First-principles data

formula	symmetry	method	result
Na2UPuN4	No. 10	r2SCAN meta-GGA	electron effective mass at 3° from the c axis 5.2 mₑ; electron mass parallel to the b-axis 6.7 mₑ; electron effective mass at 3° from the normal to the bc plane 42 mₑ
Rb3K2UO6	No. 12	r2SCAN meta-GGA	effective mass mn* for electrons 3° away from the a axis 18 mₑ
Ba5P3	No. 193	r2SCAN+rVV10	electron effective mass in the ab plane 1.4 mₑ; electron effective mass along c 0.33 mₑ
PaOBr	P2/m	r2SCAN+rVV10	electron mass parallel to the b-axis 1.3 mₑ; electron m* (∥ a) 14 mₑ
Cu2MnBr8	P-1	r2SCAN+U+rVV10	electron mass 19° off the [1−11] direction 2.6 mₑ; electron effective mass me* at 16° from the (001) normal 3.8 mₑ; electron mass 21° off the [110] direction 29 mₑ
Ca6N3Se	No. 11	r2SCAN meta-GGA	electron mass parallel to the b-axis 1.1 mₑ; effective mass mn* for electrons 5° away from the a axis 1.3 mₑ; electron effective mass me* at 5° from the (001) normal 3.8 mₑ
Na2BiF6	No. 136	r2SCAN meta-GGA	electron effective mass in the ab plane 7.2 mₑ; electron effective mass along c 5.2 mₑ
Tl2CrSnBr6	No. 2	r2SCAN+U+rVV10	electron mass parallel to the b-axis 1.2 mₑ; effective mass mn* for electrons 5° away from the a axis 15 mₑ
CrV2O6	No. 2	r2SCAN+U	electron mass 29° off the [110] direction 2.9 mₑ; electron mass 26° off the [1−11] direction 5.2 mₑ; electron mass 13° off the [1−1−1] direction 7.8 mₑ
CoV3O8	P1	r2SCAN+U	effective mass mn* for electrons 5° away from the a axis 2.4 mₑ; electron mass 21° off the [1−11] direction 6.0 mₑ; electron mass 18° off the [1−1−1] direction 15 mₑ
Tl2Hg2NiCl8	No. 12	r2SCAN+U+rVV10	electron effective mass at 4° from the c axis 7.9 mₑ
Rb2Hg3UBr6	No. 12	r2SCAN+rVV10	electron effective mass along c 9.2 mₑ
BaRuV2O8	No. 12	r2SCAN meta-GGA	electron mass parallel to the b-axis 1.1 mₑ; electron m* (∥ a) 1.6 mₑ
Fe3(AsO4)2(O2)4	No. 2	r2SCAN+U	me* at 2° from b 1.7 mₑ
TlAgRhF6	P312	r2SCAN meta-GGA	electron effective mass in the ab plane 5.7 mₑ; electron effective mass along c 8.9 mₑ
Rb2BiMg3F12	No. 166	r2SCAN meta-GGA	electron effective mass in the ab plane 36 mₑ
PbFeBrCl4	P-1	r2SCAN+U+rVV10	[1−11]-direction electron mass 28 mₑ
Rb8I4Br3	C2/m	r2SCAN+rVV10	effective mass mn* for electrons 3° away from the a axis 1.8 mₑ; electron mass transverse to that direction 0.72 mₑ
CaMn2AsO4	No. 5	r2SCAN+U	electron m* (∥ a) 0.72 mₑ; me* (⊥ ab) 0.80 mₑ; electron mass parallel to the b-axis 1.5 mₑ
K6Co3Cl14	No. 1	r2SCAN+U+rVV10	electron m* (∥ a) 16 mₑ
Sr4PaN4	No. 12	r2SCAN+rVV10	electron mass parallel to the b-axis 1.3 mₑ; electron effective mass along c 11 mₑ
SrYMnS4	No. 2	r2SCAN meta-GGA	electron effective mass at 12° from the normal to the bc plane 2.6 mₑ; me* at 21° from b 8.9 mₑ; electron mass 15° off the [011] direction 35 mₑ
LiPb(CO3)2	No. 148	r2SCAN meta-GGA	electron effective mass in the ab plane 1.4 mₑ
RbNa2CrF8	No. 2	r2SCAN+U	effective mass mn* for electrons 6° away from the a axis 44 mₑ